Computed values

With transition-state theory on HSE06-D3(BJ)//r2SCAN+rVV10, we obtain for the reaction O-H* + O-SiH(NMe2)2* → (O)2SiH(NMe2)* + HNMe2 (later ligand exchange; following O-H* + SiH(NMe2)3 → O-SiH(NMe2)2* + HNMe2; the grafted Si is bonded to one O of the surface) on Si(100)-(2×1), with one OH and one H on each dimer, and every OH on the same side of the row (1.18 nm² cell) (remark: r2SCAN+rVV10 missed its lab check on barriers; may be largely strain) a log10 of the rate constant of crossing the barrier in s⁻¹ (100 °C) of -0.9, a log10 of the rate constant of crossing the barrier in s⁻¹ (200 °C) of 2.0, a log10 of the rate constant of crossing the barrier in s⁻¹ (300 °C) of 4.0 and a log10 of the rate constant of crossing the barrier in s⁻¹ (400 °C) of 5.3. Calculations on gaseous BH2(OH) (name: hydroxyborane) with binary-encounter-Bethe (BEB) theory on G0W0 levels//ωB97X-D3(BJ) (remark: not checked against measurements) yield an electron energy at the peak of the ionization cross section of 82 eV. Calculations on polar orthorhombic (Pca21) HfO2 with Sr on 3.12% of the cation sites and Mo on 3.12% of the cation sites (stress-free, one quasi-random Hf30SrMoO64 cell) with HSE06 (remark: not checked against measurements) yield a lattice constant a of 5.270 Å, a lattice constant b of 5.048 Å and a lattice constant c of 5.080 Å. Calculations on the 12 Zn atoms in amorphous Ga-Zn-O with Ga:Zn = 5:1 (defect-free, quenched sample 6) with r2SCAN (remark: not checked against measurements; a learned potential made the glass) yield a mean initial-state Zn 1s binding-energy shift (of the 6 bonded to 4 O, relative to the mean of all) of 0.08 eV and a mean initial-state Zn 1s binding-energy shift (of the 4 bonded to 5 O, relative to the mean of all) of -0.06 eV. With HSE06, we obtain for an As vacancy near the HfO2/In-terminated InAs(001) interface (5.0 Å into the InAs from interface 1, the upper cation-terminated (001) face of InAs against HfO2, at a site bonded to 4 In) (remark: one site in one model; shallow levels aren't counted) a stable charge with the Fermi level at the VBM of InAs of 3 e and a stable charge with the Fermi level at the CBM of InAs of 1 e. With rev-vdW-DF2//r2SCAN+rVV10, we obtain for the reaction O-H* + (O)2Zr(NMe2)2* → (O)3Zr(NMe2)* + HNMe2 (later ligand exchange; following O-H* + Zr(NMe2)4 → O-Zr(NMe2)3* + HNMe2 and then O-H* + O-Zr(NMe2)3* → (O)2Zr(NMe2)2* + HNMe2; the grafted Zr is bonded to three O of the surface) on hydroxylated HfO2(001) of the monoclinic phase, with 7.6 bridging OH groups per nm² (1.06 nm² cell) (remark: r2SCAN+rVV10 missed its lab check on barriers; may be largely strain) an activation barrier of 0.64 eV, a reverse barrier (from the adsorbed products) of 1.14 eV and an overall barrier (largest rise from any state to a later one, desorption included) of 1.08 eV. With HSE06, we obtain for Al on La's site next to Ge on La's site in hexagonal La2O3 (P-3m1) (charge 0, spin 1/2, about C1 symmetry, nucleus: Ge with 3 O at 1.80 to 1.83 Å, part of the defect and with the most spin) (remark: this charge is never the stable one; the isotropic part lacks core polarization) a principal ⁷³Ge hyperfine value (smallest in size) of -536 MHz, a principal ⁷³Ge hyperfine value (middle in size) of -537 MHz and a principal ⁷³Ge hyperfine value (largest in size) of -595 MHz. Calculations on the OH⁻/N(CH3)4⁺ etching of the Ge-H bond of the GeH2(SiH3)-H cluster (model for SiGe) in water (3 further explicit waters, etchant at 1 mol/L, its parts already together, direct path with no adduct) with ωB97M-V/SMD//B3LYP-D4 (remark: this method missed its lab check; rough, as its top isn't a saddle; ωB97M-V's barriers for Ge and SiGe are far above those from measured etch rates) yield a Gibbs energy barrier at 25 °C (largest rise from the reactants or any minimum reached first) of 115.4 kJ/mol and a log10 of the Eyring rate per bond in s⁻¹ (25 °C, 1 mol/L of preassociated etchant) of -7.4. With harmonic transition-state theory on rev-vdW-DF2, we obtain for the reaction SiH3Cl* → SiH3* + Cl* on Si-terminated IrSi(011) (axes b < a < c) precovered with 2.5 CH2CHCH2 per nm² (1.57 nm² cell) (remark: this method missed its lab check on clean surfaces' barriers; the saddle has no imaginary mode on a rigid slab; the layer rearranges into a higher form than its reference, and a lower one may exist; the saddle is mainly another motion than the bond's breaking; further bonds break past the saddle) a log10 of the forward rate constant in s⁻¹ (200 °C) of 5.4, a log10 of the forward rate constant in s⁻¹ (300 °C) of 6.5, a log10 of the forward rate constant in s⁻¹ (400 °C) of 7.3, a log10 of the backward rate constant in s⁻¹ (300 °C, per site at unit coverages) of -5.2 and a log10 of the reaction probability per collision from the gas (300 °C, if the layer doesn't block it) of -6.3. Calculations on a parallel bilayer of MgBr2 on SnSe2 in AbC AbC stacking (sites lettered from the bottom, anions in capitals, strained to a common lattice) with optB86b-vdW (remark: not checked against measurements) yield a valence band maximum relative to the vacuum above of -5.960 eV and a conduction band minimum relative to the vacuum above of -5.231 eV. With r2SCAN, we obtain for the Mg-O pair (Mg on Ru's site and interstitial O) in Ru (P63/mmc) (96-site supercell) (remark: not checked against measurements) a binding energy (of the most stable configuration found, positive if they attract) of 1.118 eV. Calculations on a gain peak (mostly the antisymmetric deformation of CH3 bonded to C) in the infrared difference spectrum (after less before, reacting groups only, field normal to the surface, 20 cm-1 line width) of the step O-H* + Ru(EtCp)(dmpd) → O-Ru(dmpd)* + EtCpH (dmpd = 2,4-dimethylpentadienyl) on SiO2(101) (α-cristobalite, 4.9 single silanols/nm²) (1.6 nm² cell) with r2SCAN+rVV10 (remark: such values missed their lab check in r2SCAN+rVV10; the product may have lower forms) yield a harmonic wavenumber of 1477 cm-1. Calculations on an O atom (bonded to 2 In and 1 Ga; to 3 In and 1 Ga without the defect; 3.40 Å from the defect) at interstitial H (charge +1; as a hydroxyl; nearest metals Ga at 2.4 Å, In at 2.5 Å, Ga at 2.5 Å, Ga at 2.8 Å and Ga at 3.0 Å) in amorphous In-Ga-Zn oxide (In:Ga:Zn = 2:3:1) with HSE06 on r2SCAN geometries (remark: such values missed their lab check; a learned potential made the glass; includes a lasting rearrangement of the glass) yield a quadrupole coupling C_Q of ¹⁷O of -3.72 MHz. With rev-vdW-DF2, we obtain for the conversion of surface-bound Zn(C2H5)2 and WF6 into surface-bound Zn(C2H5)2F and WF5 on W(110) (remark: this method puts whole depositions too far uphill; an adsorbed state has a lower form, perhaps behind a barrier; an adsorbate has partly split) a reaction energy (each species adsorbed separately) of -1.78 eV. With r2SCAN+rVV10, we obtain for the reaction HBr(g) → Br(surface) + 1/2 H2(g) on initially bare Rh(100), after adsorbing 0.9 Br per nm² (1.15 nm² cell) (remark: this method missed its lab check; its electronic state is in doubt) a mean reaction energy (from zero up to this coverage) of -2.29 eV. Calculations on the reaction Ni(CH2CHCH2)* → Ni* + CH2CHCH2* on Si-terminated NiSi2(111) precovered with 7.8 Si per nm² (1.15 nm² cell) with harmonic transition-state theory on r2SCAN+rVV10//rev-vdW-DF2 (remark: the same calculation in rev-vdW-DF2 missed its lab check on clean surfaces' barriers; the surface itself rearranges; the saddle has no imaginary mode on a rigid slab; DFT didn't follow the whole path) yield a log10 of the forward rate constant in s⁻¹ (200 °C) of -0.3, a log10 of the forward rate constant in s⁻¹ (300 °C) of 2.2, a log10 of the forward rate constant in s⁻¹ (400 °C) of 4.0 and a log10 of the backward rate constant in s⁻¹ (300 °C, per site at unit coverages) of -2.4. Calculations on a C atom (bonded to H and 2 C; one of 5 alike) of intact adsorbed PhSH on Mo(110) slab with a p(2×1) array of O adatoms in threefold-coordinated hollows (½ monolayer) (coverage 0.89 per nm²) with r2SCAN ΔSCF on r2SCAN+rVV10 geometries (remark: not checked against measurements) yield a core-level C 1s binding-energy shift (relative to C bonded to H and 2 C in gaseous PhSH, a mean over 5 such atoms, after adding the adsorbate-free surface's work function) of -0.73 eV, an initial-state part of the C 1s shift (relative to C bonded to H and 2 C in gaseous PhSH, a mean over 5 such atoms, after adding the adsorbate-free surface's work function) of 1.21 eV and a final-state (screening) part of the C 1s shift (relative to C bonded to H and 2 C in gaseous PhSH, a mean over 5 such atoms, after adding the adsorbate-free surface's work function) of -1.94 eV. Calculations on SiMe4 adsorbed on Si0.5Ge0.5(100), with OH on each dimer's Si and H on its Ge, on alternate sides of the row (coverage 0.82 per nm², intact) with r2SCAN+rVV10 (remark: not checked against measurements; one random arrangement of the alloy) yield an adsorption energy (negative if bound) of -0.44 eV. Calculations on an In atom (with a share of the trapped electrons; neighbours O at 2.14, 2.20, 2.20 and 2.25 Å; nearest metal In at 3.13 Å; 1.84 Å from the defect) at an O vacancy (charge 0; the missing O was bonded to 4 In; nearest metals In at 1.8 Å, In at 1.9 Å, In at 2.4 Å, In at 2.5 Å and Ga at 3.5 Å) in amorphous In-Ga-O with In:Ga = 2:1 with LAK on r2SCAN geometries (remark: such values missed their lab check, which had only other elements; a learned potential made the glass) yield a quadrupole coupling C_Q of ¹¹⁵In of 171 MHz and a field-gradient asymmetry η of 0.83. Calculations on a surface Al atom (bonded to 3 O, and to Cl of the adsorbate; 0.4 Å above the adsorbate-free surface's top heavy atom; Al-O 1.69 to 1.84 Å, Al-adsorbate Cl 2.28 Å; one of 2 alike) beside the adsorbed product of the step SiCl3* → SiCl2* + Cl* (earlier: Si2Cl6 dissociates at its bond to SiCl3; SiCl3 = trichlorosilyl) on clean α-Al2O3(0001) surface (coverage 0.73 per nm²) with PBEsol ΔSCF on r2SCAN+rVV10 geometries (remark: its lab check passed, but had no case like this; its calibration, in a metal, may not carry over; the product may have lower forms) yield a core-level Al 2p3/2 binding energy (from the vacuum level of the adsorbate-free surface, calibrated to one measured line) of 79.36 eV. With rev-vdW-DF2, we obtain for the reaction Si2H6* → SiH3SiH2* + H* on Si-terminated tetragonal WSi2(112) precovered with 4.8 CH3 per nm² (1.24 nm² cell) (remark: not checked against measurements; the layer rearranges into a higher form than its reference, and a lower one may exist) a reaction energy (each species adsorbed separately) of 0.12 eV. Calculations on a single Mn adatom on Ag(110) with transition-state theory on r2SCAN+rVV10 (remark: this method missed its lab check on barriers) yield a rate per path of hopping in the second easiest direction (25 °C) of 0.00017 s⁻¹, a rate per path of hopping in the second easiest direction (100 °C) of 0.32 s⁻¹, a rate per path of hopping in the second easiest direction (250 °C) of 1600 s⁻¹ and a rate per path of hopping in the second easiest direction (400 °C) of 190000 s⁻¹. With binary-encounter-Bethe (BEB) theory on G0W0 levels//ωB97X-D3(BJ), we obtain for gaseous GeH2(thf) (name: dihydrido(tetrahydrofuran)germanium) (remark: not checked against measurements) an electron-impact ionization rate coefficient (Maxwellian electrons, kT = 2 eV) of 9.7e-16 m³/s, an electron-impact ionization rate coefficient (Maxwellian electrons, kT = 3 eV) of 5.8e-15 m³/s, an electron-impact ionization rate coefficient (Maxwellian electrons, kT = 5 eV) of 3e-14 m³/s and an electron-impact ionization rate coefficient (Maxwellian electrons, kT = 10 eV) of 1.4e-13 m³/s. Calculations on solid Fe(C13H9)(C5H5) (C13H9 has SMILES c1ccc2c(c1)cc1cccc[c-]12) (molecular crystal, space group Cmc21, 2 formula units per primitive cell) with r2SCAN-D4//rev-vdW-DF2 (remark: the same calculation in rev-vdW-DF2 missed its lab check on differences between like compounds; melting and decomposition are ignored; this method overstates metal-organics' vapor pressures, on average over tenfold; a very soft mode may overstate the entropy and pressure) yield a log10 of the vapor pressure in Pa (25 °C) of -1.0, a log10 of the vapor pressure in Pa (75 °C) of 1.4, a log10 of the vapor pressure in Pa (125 °C) of 3.2, a log10 of the vapor pressure in Pa (175 °C) of 4.6 and a sublimation temperature at a vapor pressure of 1 Torr of 366 K.